Crystal; Symmetry; Theory; Reflectance (450 nm) [%]; Reflectance (550 nm) [%]; Reflectance (633 nm) [%]; Reflectance (650 nm) [%]
ScNi; Pnma; DFT-r2SCAN; 48; 54; 60; 60